Computed values

We ran r²SCAN on MnGeSi2N5 in P2_1/m and found that its heat of formation is -0.80 eV per atom.
When Ni2Ti4C in Fd-3m is calculated with r²SCAN, the heat of formation is -0.56 eV per atom.
We ran GGA-PBEsol on CaLaCo2Ru2 in Imm2 and found that its largest site-resolved magnetic moment is 1.02 Bohr magnetons, its volume magnetization μ_0M is 0.00 T, its modulus of the electron spin polarization P(E_F) is 0.00 % and its energy of the lowest non-ferromagnetic order relative to the ferromagnetic state is -10 meV per magnetic atom.
When In3C2 in P-1 is calculated with r²SCAN, the average volume per atom is 20.4 A^3/atom.
When SnBa2Te3 in P-3m1 is calculated with r²SCAN, the heat of formation is -1.45 eV per atom.
When Ti3BO in Cmcm is calculated with GGA-PBEsol, the shear modulus μ is 125 GPa and the elastic modulus (E) is 313 GPa.
We ran r²SCAN on In2SrLi2Ge2 in R-3m and found that its magnetic moment per atom is 0.00 μ_B/atom.
We ran r²SCAN on RuBa2O6 in P-1 and found that its heat of formation is -1.92 eV per atom.
We ran r2SCAN+U on YCr2Mo5O12 in R3 and found that its density is 6.15 g/cm³ and its energy above the lowest-energy combination of other phases is 48 meV/atom.
We ran r²SCAN on Mg3Ba2O5 in P4/nmm and found that its magnetic moment per atom is 0.00 μ_B/atom.
When Be2ZnSi3N6 in Pm is calculated with r²SCAN, the shear modulus μ is 156 GPa and the elastic modulus (E) is 382 GPa.
We ran r²SCAN on Bi4HgAu5Cs5 in P2/m and found that its magnetic moment per atom is 0.00 μ_B/atom.
We ran r²SCAN on TaTi5C5 in C2/m and found that its magnetic moment per atom is 0.00 μ_B/atom.
When UReO6 in Pc is calculated with r2SCAN+rVV10, the heat of formation is -2.46 eV per atom.
We ran r²SCAN on the (001) surface of TiAgNS in Pmmn and found that its surface energy per unit area is 0.39 J m-2.
We ran GGA-PBEsol on VPdSe4 in P-3m1 and found that its shear modulus μ is 21 GPa and its elastic modulus (E) is 55 GPa.